Simulation summary

DFT-r2SCAN predicts that NZP-type CaZr4(PO4)6 has a strongest infrared line wavenumber of 967 cm⁻¹, an IR intensity of the most intense mode of 9654 km/mol, a total IR intensity of 41618 km/mol and a highest infrared-active longitudinal optical mode frequency of 1252 cm⁻¹.
r²SCAN+rVV10 predicts that InSe3 (P1) (at 300 K) has a median speed of heat-carrying phonons along the highest-κ direction of 1.2 km s⁻¹ and a median heat-carrier lifetime in the most thermally conductive direction of 6.4 ps.